Calculated properties

With r2SCAN, we obtain for ordered Ba0.5Sr0.5I1.5Cl0.5 [R3m] (remark: doubtful: the cell and its end members may not have kept one structure) an energy of mixing ΔE_mix (reference states: BaSrCl4 and BaSrI4, both in space group R-3m) of 54.00 meV atom⁻¹.